DFT results

Compound & Case & Functional & Remark & Result \\
\hline
amorphous SiO2 with 4.1 OH per 100 Å² of surface & reaction O-H* + HfCl4 → O-HfCl3* + HCl at a full inhibitor layer of butyltrihydroxysilane (bound by Si(nBu)(OH)3 + H* → SiC4H11O2* + H2O; 2.8 per nm²), less one molecule per cell,, at a gas pressure of 10 Pa, in a 1.45 nm² simulation cell & transition-state theory on ωB97M-V//r2SCAN+rVV10 & not checked against measurements; one patch of a glass that a learned potential made; the slab has a lower form; the top may be a constrained point on the way into the layer; with estimated vibrations & Ea(from adsorbed state, 250 °C) in the Arrhenius rate law 0.68 eV; log10 of the surface reaction rate constant relative to the adsorbed state, k in s⁻¹, T = 250 °C 6.6; lg(k_rev/s⁻¹), T = 250 °C 8.5; log10 of the reaction probability per impingement at T = 250 °C 0.0 \\
a-Si3N4 surface bearing 4.3 NH2 groups and 4.3 NH groups per nm² & reaction N-H* + Hf(OiPr)4 → N-Hf(OiPr)3* + iPrOH (Hf(OiPr)4 = tetraisopropoxohafnium) at a full inhibitor layer of acetic acid (bound by AcOH + NH2* → C2H3O2* + NH3; 4.3 per nm²), less one molecule per cell,, at a gas pressure of 10 Pa, in a 1.16 nm² simulation cell & transition-state theory on r2SCAN+rVV10 & not checked against measurements; crowded by its periodic images; its edge-sharing tetrahedra may be unusually reactive; one patch of a glass that a learned potential made; the slab has a lower form; with estimated vibrations & Ea(from adsorbed state, 250 °C) in the Arrhenius rate law 1.10 eV; log10 A (s⁻¹), reaction from the adsorbed state, 250 °C 13.1; log10 of the surface reaction rate constant relative to the adsorbed state, k in s⁻¹, T = 250 °C 2.5 \\